Rb3TlCl4 in I4/mmm, -1.5% biaxial strain in the (100) plane / PBEsol / theoretical minimum direct band gap: 3.639 eV
HfZrS2Se2 in Cm, +2% uniaxial strain along [010] / MN12-SX / theoretical minimum direct band gap: 1.631 eV
RbKCaSnO4 in P2/m, (001) plane strained biaxially by +3%, remaining dimensions unchanged / HISS / theoretical minimum direct band gap: 4.349 eV
Na2Ag2TiS4 in C222 / HSE12s+SOC / theoretical minimum direct band gap: 2.835 eV / hole eff. mass (directional harmonic avg.): 0.744 m₀
platinum sulfide PtS in P42/mmc, -1.5% axial strain in the [100] direction / WC / theoretical minimum direct band gap: 0.332 eV [experiment: unstrained PtS (P42/mmc): band gap = 0.64 eV (thermal gap)]
Hf2GePtS8 in C2/m, lattice parameters set to Hf2SnPtS8 values / GLLB-SC / theoretical minimum direct band gap: 1.185 eV
cadmium mercury zinc selenide Cd3HgZn2Se6 in P3m1, lattice parameters set to Cd3HgZn2S6 values / optB88-vdW / theoretical minimum direct band gap: 0.299 eV
SiCl4 in I-42m / HSE06+D3 / theoretical minimum direct band gap: 7.488 eV